DFT results

the learned potential PET-MAD, at its own relaxed structure and not DFT's predicts that AuGeN (space group P21/m) has a volume in a learned potential, at its own relaxed structure of 14.85 Å³ per atom, a formation energy in a learned potential, at its own relaxed structures of -0.023 eV per atom and an energy above rivals in a learned potential, at its own relaxed structures of 69 meV per atom.

r2SCAN+rVV10 gives ScAlP2 (space group P3m1) a theoretical least direct gap of 1.56 eV.

r2SCAN+DMFT at 600 K with a fixed double counting predicts that Y2Mn3Si (space group R-3m, rhombohedral) (double counting: fixed, kelvin: 600) has a magnetic ions' share of the states at the poorer edge of the gap by DMFT, taken as 0 if there is no gap or a wide band sets it of 0.00 %.

r2SCAN predicts that ScMo2N3 (space group P-1) has a density of 7.06 g/cm³, an energy above competing phases of 70 meV/atom, a cohesive energy of 5.97 eV/atom and a states at Fermi level of 0.16 per eV per atom.